At the DFT (PBEsol) level, orthorhombic Cs₂SnP₂ [Ibam] shows a polycrystalline transverse sound velocity of 1.285 km/s and a Debye temperature ΘD from the average sound velocity of 130.0 K.
At the PET-OMAD-S (machine-learned potential) level, triclinic Ag₂GaBSe₃S [P1] shows a polycrystalline transverse sound velocity of 1.937 km/s and a Debye temperature ΘD from the average sound velocity of 236.9 K.
According to DFT (PBEsol), Sr2PbGe3Sb3As [Cm] has a polycrystalline transverse sound velocity of 2.027 km/s and a Debye temperature ΘD from the average sound velocity of 220.2 K.
At the DFT (LDA) level, trigonal Fe₃Ti₂Si [P3̄m1] shows a polycrystalline transverse sound velocity of 4.487 km/s and a Debye temperature ΘD from the average sound velocity of 662.4 K.
At the DFT (PBEsol) level, cubic Rh₄Sn₇Pb [P4̄3m] shows a polycrystalline transverse sound velocity of 1.916 km/s and a Debye temperature ΘD from the average sound velocity of 231.4 K.
According to hybrid DFT (HSE06), orthorhombic CoNiB₂ [Amm2] has a polycrystalline transverse sound velocity of 4.451 km/s and a Debye temperature ΘD from the average sound velocity of 750.5 K.
At the DFT (PBEsol) level, orthorhombic NaSe₃ [Imm2] shows a polycrystalline transverse sound velocity of 1.298 km/s and a Debye temperature ΘD from the average sound velocity of 148.7 K.
According to DFT (PBEsol), monoclinic Ir₂RhTe₃S₆ [C2/m] has a polycrystalline transverse sound velocity of 1.269 km/s and a Debye temperature ΘD from the average sound velocity of 156.2 K.